Calculated properties

According to r2SCAN+U, Ca$_{3}$Fe$_{7}$Si$_{6}$O$_{24}$ [P1, #1] has a log-log slope of magnetic moment versus volume of 0.03 and an inverse volume compressibility of 154 GPa.

According to r2SCAN+U, Ba$_{3}$FeO$_{5}$ [Fmmm, #69] has a log-log slope of magnetic moment versus volume of -0.06 and an inverse volume compressibility of 77.0 GPa.